DFT results

At the r²SCAN level, La_i diffusion in HfSiO4 (I41/amd, no. 141) (path: the lowest for long-range travel along one line, charge +3) (remark: not checked against measurements) shows a lowest principal component of the activation elastic dipole tensor, transition state minus the orientation average of the ground state (positive if the crystal expands) of -26.7 eV, a middle principal value of the elastic dipole difference between the transition state and the orientational average of the ground state, positive for expansion of 10.5 eV and a largest principal value of the saddle-point elastic dipole tensor relative to the orientationally averaged ground-state dipole tensor (positive for lattice expansion) of 22.1 eV.